Simulation summary

Cl on O's site next to F on O's site in monoclinic ZrO2 (P21/c) (charge -1, spin 1/2, on the O site with 3 Zr at a mean 2.09 Å and the O site with 3 Zr at a mean 2.09 Å, about C1 symmetry, nucleus: Zr with 6 O at 2.09 to 2.37 Å and 1 Cl at 2.49 Å, with the most spin) was studied in r2SCAN on HSE06 geometries (remark: hardly checked against measurements for such a metal; this charge is never the stable one; the orbital term is left out, and may be large; the isotropic part lacks core polarization; in a test radical the isotropic part was over 25% off the all-electron value), where its Zr-91 spin-dipolar hyperfine constant A<sub>dip</sub> (A∥ = A<sub>iso</sub> + 2A_dip) equals -8.82 MHz.

A defect pair of a W atom occupying a Hf lattice site and a Ga atom occupying a Hf lattice site in HZO (Pc) (polar orthorhombic phase, Hf and Zr in alternate (001) planes, charge -2, spin 3/2, about C1 symmetry, nucleus: Zr with 7 O at 2.04 to 2.25 Å, 3.43 Å from the atom with the most spin) was studied in r2SCAN on HSE06 geometries (remark: hardly checked against measurements for such a metal; the isotropic part lacks core polarization; in a test radical the isotropic part was over 25% off the all-electron value), where its Zr-91 spin-dipolar hyperfine constant A<sub>dip</sub> (A∥ = A<sub>iso</sub> + 2A_dip) equals 0.28 MHz.